Calculated properties

At the DFT-HSE06 level, B on Si's site next to C on Si's site in beta-Si3N4 [P63/m] (charge 0, spin 1/2, about C1 symmetry, nucleus: N with 3 Si at 1.73 Å, 2.8 Å from the atom with the most spin) shows an isotropic ¹⁴N hyperfine coupling a of 1.32 MHz, an axial ¹⁴N hyperfine coupling b (A∥ = a + 2b) of 1.11 MHz, a quadrupole coupling eQVzz/h of ¹⁴N of -2.33 MHz, a field-gradient asymmetry η of 0.08, a net spin on the atom (in its Voronoi cell) of 0.015 electrons and a net s spin on the atom (in its PAW sphere) of 0.001 electrons.
At the PBEsol on HSE06 geometries level, a gallium–nitrogen divacancy in gallium nitride (charge +3, spin 3/2, about Cs symmetry, nucleus: N with 4 Ga at 1.93 to 1.96 Å, 2.99 Å from the atom with the most spin, mean of 2 alike) (remark: a state with opposed spins is lower; the ground state is unsure) shows an isotropic ¹⁴N hyperfine coupling a of 1.10 MHz, an axial ¹⁴N hyperfine coupling b (A∥ = a + 2b) of 0.86 MHz, a quadrupole coupling eQVzz/h of ¹⁴N of 0.26 MHz and a net spin on the atom (in its Voronoi cell) of 0.052 electrons.
At the r²SCAN on HSE06 geometries level, a P dopant on a N site in aluminum nitride (charge +3, spin 1/2, about C1 symmetry, nucleus: N with 4 Al at 1.83 to 1.91 Å, 3.19 Å from the atom with the most spin, mean of 2 alike) (remark: a lower, rearranged state exists; in a test radical the isotropic part was over 25% off the all-electron value) shows an isotropic ¹⁴N hyperfine coupling a of 10.2 MHz and an axial ¹⁴N hyperfine coupling b (A∥ = a + 2b) of 4.26 MHz.
At the PBEsol on HSE06 geometries level, a defect pair of a Si monovacancy and interstitial H in disilicon dinitride oxide [Cmc2<sub>1</sub>] (charge -2, spin 1/2, about C1 symmetry, nucleus: N with 2 Si at 1.62 to 1.63 Å, 3.09 Å from the atom with the most spin) shows an isotropic ¹⁴N hyperfine coupling a of 16.0 MHz, an axial ¹⁴N hyperfine coupling b (A∥ = a + 2b) of 4.21 MHz, a quadrupole coupling eQVzz/h of ¹⁴N of -1.16 MHz and a net spin on the atom (in its Voronoi cell) of 0.095 electrons.